First-principles data

epi-Si0.5Ge0.5 on (001) Si with no strain relaxation, Ge atom (bonded to 3 Si at 2.40 to 2.55 Å; 2.1 Å from the defect's centre; 7.7 Å into the Si0.5Ge0.5 from the other interface) at a Si vacancy (charge 0; 7.7 Å into the Si0.5Ge0.5 from the interface) in a stack by PBEsol ΔSCF on HSE06 geometries (remark: atoms' shifts narrowly missed their lab check; one small model of the interface) → core-level Ge 2p binding-energy shift (relative to the mean line inside the Si0.5Ge0.5 without the defect) -0.23 eV, initial-state part of the Ge 2p shift (relative to the mean line inside the Si0.5Ge0.5 without the defect) -0.01 eV, final-state (screening) part of the Ge 2p shift (relative to the mean line inside the Si0.5Ge0.5 without the defect) -0.22 eV